Calculated properties

Task: estimate the HISS+SOC result for Sr2Cu2ZrSe5 in C2/m, #12.
Answer: calculated bandgap energy 0.82 eV

Task: estimate the optB86b-vdW result for Bi6S2Se2Te5 in C2/m, #12.
Answer: calculated bandgap energy 0.50 eV